DFT results

| crystal | method | remark | activation energy (Ea) relative to the adsorbed reactant state [eV] |
|---|---|---|---|
| elementary step CCHO* + * → HCO* + C* on Ru(0001) | rev-vdW-DF2 | this method missed its lab check | 0.55 |
| decomposition of adsorbed SiF(CH3)2 to adsorbed SiFCH3 and adsorbed CH3 on the Mo(110) surface | RPBE//rev-vdW-DF2 | - | 0.62 |